First-principles data

r2SCAN+rVV10 run on low-density amorphous SiO2 network, one HCl molecule, diffusion bottleneck of a single cell, in an Si10O10 ring, centered 2.72 Å from the closest atom of the guest-free glass, closest contact d(H–O) = 2.35 Å (remark: the glass is a bond-switching model) finished: length of the hop over the barrier = 5.4 Å, largest net move of an atom of the glass in the hop over the barrier = 0.0 Å, barrier of that single hop from its shallower side (at coarser settings) = 0.21 eV, barrier of that single hop from its deeper side (at coarser settings) = 0.24 eV
RPBE on rescaled r2SCAN geometries run on Al in Fm-3m, H-N pair (interstitial H and interstitial N), 108-site supercell, 2.70 Å apart, sharing 1 host neighbour, H beside 4 Al, N beside 4 Al (remark: not checked against measurements; takes r2SCAN's k-mesh correction, which is too large for this functional) finished: binding energy (positive if they attract) = 0.100 eV